Computed values

Formula; Symmetry; System; Method; Remark; Result
amorphous In-Ga-O with In:Ga = 2:1; -; "In atom (bonded to 6 O; to 7 O without the defect; 2.39 Å from the defect) at an O vacancy (charge +2; the missing O was bonded to 3 In and 1 Ga; nearest metals In at 2.1 Å, Ga at 2.1 Å, In at 2.4 Å, In at 2.7 Å and Ga at 3.1 Å)"; r2SCAN; "not checked against measurements; a learned potential made the glass; without the cell's charged background, about 0.2 eV higher per unit of positive charge; with the core hole its sign may differ"; "initial-state ΔBE(In 1s) vs. the In mean in the defect-free film -0.15 eV; In 1s BE shift (initial state only, same atom, defective minus pristine) -0.17 eV"
Pt at the Σ3 (112)[1-10] symmetric tilt grain boundary in bcc Mo; -; one solute atom per 0.73 nm²; r2SCAN; this method missed its lab check; impurity segregation energy from substitutional solution in bulk molybdenum, energetically most favourable site (negative if bound) -0.62 eV
perovskite KNbO3; -; stress-free, space group R3m, pseudocubic axes a ≤ b ≤ c; PBEsol; "not checked against measurements; the cell is polar, so this may be a frozen ferroelectric's response; one mode may be slightly unstable"; ionic polarization calculated from formal charges 24.9 μC/cm²
amorphous InGaZnO_x (In/Ga/Zn molar ratio 10/1/1); -; "O atom (bonded to 3 In and 1 Zn; 3.53 Å from the defect) at interstitial H (charge -1; as H on metal; nearest metals In at 1.9 Å, In at 2.2 Å, In at 2.6 Å, In at 3.2 Å and In at 3.3 Å)"; HSE06 on r²SCAN geometries; "such values missed their lab check; a learned potential made the glass; usually not the lowest form at this charge"; oxygen-17 quadrupolar coupling C_Q -2.99 MHz
α-cristobalite SiO2(101) with 4.9 single silanols per nm²; -; "surface O atom (bonded to Si, and to Si of the adsorbate; 0.1 Å above the adsorbate-free surface's top heavy atom) beside the adsorbed product of the step O-SiH(NMe2)2* + H → O-SiH(NMe2)* + HNMe2 (earlier: SiH(NMe2)3 binds at O-H and loses NMe2 as HNMe2), coverage 0.61 per nm²"; r²SCAN ΔSCF on r²SCAN+rVV10 geometries; "its lab check passed, but had no case like this; the product may have lower forms"; "O 1s BE (vs. E_vac of the adsorbate-free surface, one-point calibration to experiment) 538.04 eV; ΔBE(O 1s) vs. the substrate peak 0.07 eV; initial-state term of ΔEB(O 1s) relative to the substrate line 0.23 eV; ΔBE_final(O 1s) vs. substrate peak -0.16 eV"
the aqueous cleavage of the Si-N bond of Si(NH2)3-NHSi(OH)3 (a cluster model of silicon nitride) by HF; -; 3 further explicit waters, etchant at 1 mol/L, associative path; r²SCAN-D4/SMD//B3LYP-D4; "this method missed its lab check; the change with temperature is unreliable; probably overstates the barrier, as another protonated group would leave first; ωB97M-V's Si-N barriers are far below those from measured etch rates"; lg(k/s⁻¹) per bond from Eyring theory at 80 °C and c(etchant) = 1 mol/L 7.9
V atom adsorbed on the Al-terminated (001) surface of D0_22 Al3V; -; bulk-truncated surface, most stable termination; PBEsol; "not checked against measurements; its lowest form is V on Al's site plus Al adatom; uses lower magnetic states in which it wasn't relaxed; this ideal face wouldn't be stable in equilibrium"; effective formation energy at 300 °C relative to the stoichiometric bulk crystal 1.17 eV
vacuum-separated HfO2 (111) slab containing 8 cation layers and constructed from the monoclinic structure (space group P21/c); -; pristine surfaces, 2D lattice optimized, areas of the initial as-cut cell; r²SCAN+rVV10; "not checked against measurements; the k-mesh can miss a band edge"; "ionization energy averaged over both surfaces 7.22 eV; EA (average of both surfaces) 2.79 eV; calculated E_gap (counting any surface states) 4.4 eV"
initially clean anatase TiO2(101) after substitution of 1.7 O atoms per nm², each by 2 F; -; removal of one surface atom as TiF4(g), 1.16 nm² surface cell; rev-vdW-DF2//r²SCAN+rVV10; "not checked against measurements; an upper bound"; energy required for removal at the least strongly held site found, any ligands being taken from the surface 4.75 eV
W_3 adsorbed on the (2×2) O(hcp)/Ru(0001) surface at 0.25 ML O coverage; -; lowest-energy isomer located, incl. any surface reaction; r²SCAN+rVV10; "this method missed its lab check; it reacts with the surface, and a lower structure may well be missing; the slab's magnetism may be an artefact"; "energy gain per atom on clustering of isolated adatoms (positive if clustering is favorable) 1.01 eV; formation energy per atom relative to the bulk metal -0.27 eV; Eb = (E_slab + n E_atom − E_cluster/slab)/n 8.62 eV"
Sr3Hf2O7 (Ruddlesden-Popper); -; (001) film at +2% biaxial strain, space group Cmc21, the ideal Ruddlesden-Popper cell's axes a ≤ b; LDA; not checked against measurements; "average Hf polar off-centering along a 0.027 Å; average polar displacement of Hf along b 0.027 Å; average c-axis polar displacement of hafnium atoms 0.000 Å; ionic polarization calculated from formal charges 7.8 μC/cm²"
F⁻-induced Y–O bond scission in the Y2O3 model cluster YCl2(H2O)-OY(OH)2(H2O) in water; -; 3 additional explicit water molecules, 1 M etchant, pathway in which the metal first binds the incoming group; r²SCAN-D4/SMD//B3LYP-D4; "this method missed its lab check; the change with temperature is unreliable; the metal has fewer neighbors than in many solids, so may react far more easily than its film; the metal may hold too few waters; ωB97M-V's barriers on metals are below measured ones; forms with a further bridge, which can be much lower, were left out"; lg(k/s⁻¹) per bond from Eyring theory at 80 °C and c(etchant) = 1 mol/L 5.9
gas-phase dissociative ionization e⁻ + ZnEt(nBu) → ZnEt + nBu⁺ (rearranged) + 2 e⁻; -; -; PBE0-D3(BJ)//ωB97X-D3(BJ); not checked against measurements; 0 K thermochemical limit for the reaction 9.76 eV
amorphous Ti20Si80; -; melt-quenched; r²SCAN on PBEsol geometries; a learned potential made the glass; "approximate Ti contribution to the projected density of states at the Fermi level 64 %; approximate Si contribution to the projected density of states at the Fermi level 36 %"
amorphous-phase Zn2SiO4; -; reaction Zn-O + H2O → Zn-OH + H-O of one molecule with one Zn-O bond, at one 2.07 Å bond picked as typical, with the attacked Zn bonded to 5 O, and the leaving O to 1 Si and 3 Zn at angles of 96°, 117° and 121° to the bond, in the product; r²SCAN+rVV10; "a learned potential made the glass; other bonds change too"; "Bader atomic charge Q of the attacked zinc centre 1.39 e; q_Bader(leaving O) -1.50 e; Bader charge of the molecule-derived O -1.30 e; AIM charge on the hydrogen atom being transferred 0.68 e"
the gas-phase dissociative electron attachment e⁻ + AsH2(SiH3) → AsH2⁻ + SiH3; -; -; ωB97M-V//ωB97X-D3(BJ); not checked against measurements; 0 K thermochemical limit for the reaction 1.57 eV
gaseous IrOCl3; -; name: trichlorooxoiridium; ωB97M-V without VV10//ωB97X-D3(BJ); -; magnitude of the dipole moment 0.55 D
W; Im-3m; in shear on (110) along [1-11], other stresses relaxed; r2SCAN; -; stored elastic energy under 21% shear deformation 275.9 meV/atom
amorphous InGaZnO_x (In/Ga/Zn molar ratio 2/2/1); -; Ga atom (bonded to 4 O at 1.82 to 1.91 Å), undefected host, quenched structure no. 8; r2SCAN; "such values missed their lab check; a learned potential made the glass"; "⁷¹Ga quadrupole coupling constant (C_Q) -18.8 MHz; quadrupolar asymmetry parameter ηQ 0.69"
H⁻ + ZrF3⁺ ion-pair channel of gas-phase ZrHF3 under electron impact; -; -; CCSD(T)//ωB97X-D3(BJ); not checked against measurements; 0 K thermochemical limit for the reaction 10.36 eV
amorphous Si3N4 with 4.3 NH2 and 4.3 NH per nm²; -; reaction N-H* + GeH4 → N-GeH3* + H2, 1.16 nm² cell; rev-vdW-DF2//r²SCAN+rVV10; "not checked against measurements; its edge-sharing tetrahedra may be unusually reactive; one patch of a glass that a learned potential made; the slab has a lower form"; "adsorbed-product state energy with respect to the isolated reactants -0.11 eV; ΔEr for non-interacting reactants going to non-interacting products -0.01 eV; byproduct desorption energy, E_des 0.10 eV"
B-doped wurtzite Al0.75Sc0.25N with B on 8.33% of cation sites; -; (0001) layer under equibiaxial strain of -2%, one Al32Sc12B4N48 special quasi-random cell, domain-wall-free polarity inversion through the h-BN-like layered structure; PBEsol; "the same calculation in r2SCAN+rVV10 missed its lab check; real films switch at far lower fields"; "Ec (intrinsic, max. path slope, forward) 26.0 MV/cm; Ec (intrinsic, max. path slope, backward) 27.0 MV/cm"
bare Co(0001); -; "surface Co atom (bonded to 9 Co, and to C of the adsorbate; level with the adsorbate-free surface's top heavy atom; one of 6 alike) beside reacted Mo(CO)6 (split into C5MoO5 (on Co) and CO (on Co)), coverage 1.19 per nm²"; r²SCAN ΔSCF on r²SCAN+rVV10 geometries; "its lab check passed, but had no case like this; its calibration, in a metal, may not carry over; other products may be lower; about the mean of a spin-split line"; Fermi-referenced Co 2p3/2 XPS binding energy calibrated to a single measured peak 778.32 eV
Al3Sc; Pm-3m; free-standing 0.78 nm diameter [111] nanowire, 20 atoms per repeat, as Al15Sc5; PBEsol on rescaled r²SCAN geometries; "this method missed its lab check on elements' work functions; run without spin, though it may be magnetic"; Φ 3.82 eV